First-principles data

PBE0 gives CsCl2 [C2/m] a lowest optical phonon at the zone centre (negative if imaginary) of 22.69 cm⁻¹.
HSE06 hybrid DFT gives AgCu3Cl4 [I-42m] (ε_biax = +1.6% in the (001) plane, all other strains zero) a lowest optical phonon at the zone centre (negative if imaginary) of 38.78 cm⁻¹.
DFT (PBEsol) predicts that chalcopyrite copper gallium sulfide (under uniaxial strain of -3% in the [110] direction) has a lowest optical phonon at the zone centre (negative if imaginary) of 83.35 cm⁻¹.
DFT (PBEsol) predicts that Cs2K2Mg4SbP3 [I4mm] has a lowest optical phonon at the zone centre (negative if imaginary) of 46.72 cm⁻¹, a mean electronic relative permittivity of 6.842 and a long-wavelength refractive index (mean over directions) of 2.616.
PET-OMAD-S (machine-learned potential) gives SnAg5 [R32] (under biaxial strain of +2.4% in the (10-10) plane) a lowest optical phonon at the zone centre (negative if imaginary) of 64.58 cm⁻¹.
r2SCAN meta-GGA predicts that Au3Na2KSbP [R3m] (under biaxial strain of +1.6% in the (0001) plane) has a lowest optical phonon at the zone centre (negative if imaginary) of 30.71 cm⁻¹.
r2SCAN meta-GGA predicts that Sn2NiAuPd [P3m1] has a lowest optical phonon at the zone centre (negative if imaginary) of 57.22 cm⁻¹.
DFT (PBEsol) predicts that InAgAt4 [I-4] (under biaxial strain of +0.8% in the (001) plane) has a lowest optical phonon at the zone centre (negative if imaginary) of 19.68 cm⁻¹.
PET-OMat-S (machine-learned potential) gives SrLaYAg [P4mm] a lowest optical phonon at the zone centre (negative if imaginary) of 60.26 cm⁻¹.
DFT-LDA predicts that bismuth selenobromide [P6_3mc] has a lowest optical phonon at the zone centre (negative if imaginary) of 22.25 cm⁻¹.
PET-OMat-S (machine-learned potential) gives BiY2O2 [I4/mmm] (under uniaxial strain of +4.5% in the [100] direction, other dimensions fixed) a lowest optical phonon at the zone centre (negative if imaginary) of 49.59 cm⁻¹.
HSE06 hybrid DFT predicts that Al2CuAsS2 [I-4m2] has a lowest optical phonon at the zone centre (negative if imaginary) of 80.38 cm⁻¹.